First-principles data

## TiPt<sub>6</sub>Pd [P4/mmm, no. 123], under 15 GPa pressure
rMS-RPBEl results
mean density of states in a window of roughly ±0.2 eV centred on E<sub>F</sub>: 0.835 states/eV per atom

## ScRhPt2 [P4/mmm], +2% uniaxial strain along [100]
HISS results
remark: without LO-TO splitting
maximum zone-center phonon frequency (no LO-TO splitting): 250 cm-1

## SrOBr [C2/m, no. 12]
DFT-LDA results
remark: doubtful: it relaxed to a cell whose proportions differ from the given one's by over 8%; without LO-TO splitting
maximum zone-center phonon frequency (no LO-TO splitting): 871 cm-1

## Mg<sub>4</sub>GaSn [P4/mmm, no. 123]
DFT-LDA results
mean density of states in a window of roughly ±0.2 eV centred on E<sub>F</sub>: 0.330 states/eV per atom